Calculated properties

MnNi$_{5}$ [C2/m] by MACE-MPA-0 (machine-learned potential) => G$_{H}$ 88.53 GPa, VRH Young's modulus 227.8 GPa, Poisson's ratio (Hill) 0.286, longitudinal sound velocity v$_{l}$ (polycrystalline) 5.877 km/s, aggregate shear-wave velocity V$_{S}$ 3.215 km/s, θ$_{D}$^el 476.2 K
Al$_{2}$Te$_{3}$ (dialuminum tritelluride) [I4$_{1}$md] by MACE-MPA-0 (machine-learned potential) => G$_{H}$ 9.51 GPa, VRH Young's modulus 24.23 GPa, elastic stiffness constant C$_{11}$ 40.92 GPa, elastic stiffness constant C$_{12}$ 14.55 GPa, elastic stiffness constant C$_{13}$ 6.69 GPa, elastic stiffness constant C$_{33}$ 28.16 GPa
Al2STe2 [Imm2] by PET-OMat-S (machine-learned potential) => G$_{H}$ 14.41 GPa, VRH Young's modulus 34.68 GPa, Poisson's ratio (Hill) 0.203, longitudinal sound velocity v$_{l}$ (polycrystalline) 3.224 km/s, aggregate shear-wave velocity V$_{S}$ 1.969 km/s, θ$_{D}$^el 207.2 K
MnSe (manganese monoselenide) [P6$_{3}$/mmc] by r2SCAN meta-GGA (remark: not the ground state; doubtful: it relaxed to a cell whose proportions differ from the given one's by over 8%) => G$_{H}$ 29.77 GPa, VRH Young's modulus 78.66 GPa, elastic stiffness constant C$_{11}$ 115.6 GPa, elastic stiffness constant C$_{12}$ 55.57 GPa, elastic stiffness constant C$_{13}$ 44.71 GPa, elastic stiffness constant C$_{33}$ 138.8 GPa
SrAu$_{4}$Sn [F$\bar{4}$3m] by DFT (PBEsol) => G$_{H}$ 26.79 GPa, VRH Young's modulus 73.90 GPa, elastic stiffness constant C$_{11}$ 126.2 GPa, elastic stiffness constant C$_{12}$ 89.91 GPa, elastic stiffness constant C$_{44}$ 34.79 GPa, Poisson's ratio (Hill) 0.379
Be$_{2}$Ge$_{2}$P$_{3}$Bi [C2] by PET-MAD-S 1.6 (machine-learned potential) => G$_{H}$ 49.48 GPa, VRH Young's modulus 121.1 GPa, Poisson's ratio (Hill) 0.224, longitudinal sound velocity v$_{l}$ (polycrystalline) 5.333 km/s, aggregate shear-wave velocity V$_{S}$ 3.181 km/s, θ$_{D}$^el 387.8 K
AgF2 [Cmce] by rVV10 => G$_{H}$ 11.90 GPa, VRH Young's modulus 33.18 GPa, Poisson's ratio (Hill) 0.394
Zn3PbTe4 [P-43m], on the lattice of Cd3PbTe4 by MACE-MPA-0 (machine-learned potential) => G$_{H}$ 5.64 GPa, VRH Young's modulus 15.55 GPa, elastic stiffness constant C$_{11}$ 32.02 GPa, elastic stiffness constant C$_{12}$ 16.03 GPa, elastic stiffness constant C$_{44}$ 4.45 GPa, Poisson's ratio (Hill) 0.379